When a free-standing 0.71 nm thick (001) film of Os2Al3 (space group I4/mmm) (5 atomic layers, both faces Al-terminated and cut 1.26 Å above the next Os layer) is calculated with RPBE on rescaled r2SCAN geometries, the electronic density of states at the Fermi energy, N(E_F) is 0.225 states/(eV atom).
We ran rev-vdW-DF2 on the reaction HfCpCl* → Hf(Cp)* + Cl* on Si-terminated HfSi(210) (axes b < c < a) (remark: this method puts whole depositions too far uphill) and found that its surface reaction energy ΔE, each adsorbate in its own cell is 0.94 eV.
When Mn(In) in zinc-blende indium(III) phosphide (space group F-43m, #216) (charge -1, spin 5/2, about Td symmetry, nucleus: In with 4 P at 2.54 to 2.57 Å, 4.14 Å from the atom with the most spin, mean of 12 alike) is calculated with DD-PBE0 on HSE06 geometries, the ∫(ρ↑ − ρ↓) dV over the atom's Voronoi cell is 0.013 electrons.
We ran DFT-HSE06 on Mn incorporated on the Y sublattice in bixbyite Y2O3 (Y site, CN = 6 (O), d_avg = 2.28 Å, M = 4 μB (q = +2), 3 μB (q = +1)) (remark: the same atoms are lower as another defect) and found that its generalized coordinate change ΔQ, charge states +2/+1 is 2.87 amu^½ Å and its max. atomic displacement, +2/+1 is 0.20 Å.
When Zr(OH)3–OZr(OH)3 + H3O⁺(aq) (Zr–O acid hydrolysis, ZrO2 cluster model) (3 further explicit waters, etchant at 1 mol/L, hydrolysis) is calculated with ωB97M-V/SMD//B3LYP-D4 (remark: this method missed its lab check; the metal has fewer neighbors than in many solids, so may react far more easily than its film; the metal may hold too few waters; ωB97M-V's barriers on metals are below measured ones; forms with a further bridge, which can be much lower, were left out), the ΔG‡ at 25 °C (maximum rise in G from the reactants or any prior minimum) is 53.5 kJ/mol and the log10(k_Eyring/s⁻¹) per bond at 25 °C with 1 mol/L etchant is 3.4.
When ZrCl4 on clean ZrN(100) (coverage 0.73 per nm², intact) is calculated with vdW-DF2, the shortest bond from adsorbate Zr to surface N is 2.18 Å.
When a Zn atom (bonded to 4 O; 3.44 Å from the defect) at interstitial H (charge -1; as H on metal; nearest metals Zn at 1.7 Å, Zn at 1.7 Å, Ga at 2.6 Å, Ga at 3.0 Å and Zn at 3.4 Å) in amorphous ternary oxide containing gallium and zinc in a mole ratio of 1 to 1 is calculated with LAK on r2SCAN geometries (remark: such values missed their lab check; a learned potential made the glass; the structure isn't a minimum in HSE06; usually not the lowest form at this charge), the ⁶⁷Zn NMR quadrupolar coupling parameter C_Q is 21.2 MHz.
We ran ωB97X-V on the product complex for the gas-phase ligand-exchange reaction WH2(O)Cl2 + AlH3 → WH3(O)Cl + AlH2Cl (singlet) and found that its Al–Cl separation for the bond created by the reaction is 2.28 Å and its Al-Cl Mayer bond order (bond formed by the reaction) is 0.70.
When Zr-O bond breaking by OH⁻(aq) in ZrO2 modeled as a Zr(OH)2F-OZr(OH)3 cluster (3 further explicit waters, etchant at 1 mol/L, hydrolysis) is calculated with LC-ωPBE-D3(BJ)/SMD//B3LYP-D4 (remark: this method missed its lab check; includes the metal's uptake of water; the metal may hold too few waters; forms with a further bridge, which can be much lower, were left out), the Gibbs free energy of the reactant complex relative to the separated reactants at 25 °C is -123.3 kJ/mol and the free energy change from the separate reactants to the Zr-O bond-breaking transition state at 25 °C is -71.4 kJ/mol.
When a Ta atom (in Cl4Ta; bonded to 4 Cl, and to 2 O of the surface) of reacted TaCl5 (split into Cl4Ta (on In and O) and Cl (on In)) on C-type (bixbyite) In2O3(111) without adsorbates (coverage 0.56 per nm²) is calculated with PBEsol ΔSCF on r2SCAN+rVV10 geometries (remark: not checked against measurements; other products may be lower; less sure for a transition metal in a compound), the ΔE_B(Ta 4f7/2) relative to Ta bound to 5 Cl in TaCl5(g) is -2.37 eV.
We ran transition-state theory on r2SCAN+rVV10 on the reaction Si-O + NH3 → Si-NH2 + H-O of one molecule with one Si-O bond in amorphous CaMgSi2O6 (at one 1.68 Å bond picked as typical, with the attacked Si bonded to 4 O, and the leaving O to 2 Si and 1 Mg at angles of 96° and 126° to the bond) (remark: not checked against measurements; a learned potential made the glass; other bonds change too; the search is unsure in glasses with a metal; includes the molecule's move from another atom, where it may react more easily; rough, as the saddle's unstable mode wasn't resolved; no tunnelling or back reaction) and found that its common logarithm of the rate constant in s⁻¹ at T = 400 °C, given a molecule neighboring the bond is 6.5 and its common logarithm of the rate constant in s⁻¹ at T = 900 °C, given a molecule neighboring the bond is 9.2.
When Si(Hf) in HZO (space group Pc, #7) (net spin 0 μB at charge 0 and 1 μB at charge -1, in a metastable form at charge 0) is calculated with DD-r2SCAN, the (0/-1) acceptor level above the valence band is 5.14 eV and the (0/-1) acceptor level below the conduction band is 1.19 eV.